Computed values

Compound & Space group & Case & Theory & Remark & Result \\
\hline
hydroxylated w-ZnO(0001) with a bridging OH coverage of 5.6 nm⁻² & - & surface Zn atom (bonded to 3 O, and to O of the adsorbate; 1.2 Å below the adsorbate-free surface's top heavy atom) beside reacted H2O2 (split into HO2 (on Zn) and H (on O)), surface coverage 0.92 nm⁻² & r2SCAN on r2SCAN+rVV10 geometries & the slab has an unscreened polarization field; other products may be lower & Bader charge of Zn (ground state) 1.28 e; Bader charge of Zn (with the core hole, counting its charge) 1.86 e \\
RuTi & Pm3̄m & vacancy-assisted Zn migration, Ru-site substitutional–vacancy pair, vacancy also on the Ru site & DFT-r2SCAN & - & Bader charge of Zn (in the lowest state) -0.58 e; magnetic moment of Zn (in the lowest state) 0 μB; relaxation volume (in the lowest state) -2.2 Å³; shortest Zn-Ti distance (in the lowest state) 2.66 Å; shortest Zn-Ru distance (in the lowest state) 3.02 Å \\
MoN & Pnma & Zn dopant on a Mo site & DFT-r2SCAN & - & Bader charge of Zn 1.16 e; magnetic moment of Zn 0 μB; relaxation volume -0.9 Å³; shortest Zn-N distance 2.15 Å; shortest Zn-Mo distance 2.76 Å \\